According to transition-state theory on HSE06-D3(BJ)//r2SCAN+rVV10 with a CCSD(T) cluster correction, the etch step (*O)SiF3 + MeOH(g) → *OH + SiF3(OCH3)(g) (MeOH breaking the last Si-O back bond; once the site has reacted with 1 HF) on α-quartz SiO2(0001) slab at a geminal hydroxyl coverage of 9.7 OH/nm² (A_cell = 1.44 nm²) (remark: r2SCAN+rVV10 missed its lab check on barriers) has a base-10 logarithm of the reaction rate in s⁻¹ per unoccupied site, starting from the gaseous reactant at 1 Torr and 25 °C of -12.1, a base-10 logarithm of the reaction rate in s⁻¹ per unoccupied site, starting from the gaseous reactant at 1 Torr and 250 °C of -6.7, a base-10 logarithm of the reaction rate in s⁻¹ per unoccupied site, starting from the gaseous reactant at 1 Torr and 600 °C of -3.6, a log base 10 of the per-second reaction rate constant of the adsorbed species at 25 °C of -7.4, a log base 10 of the per-second reaction rate constant of the adsorbed species at 250 °C of 1.7 and a log base 10 of the per-second reaction rate constant of the adsorbed species at 600 °C of 6.5.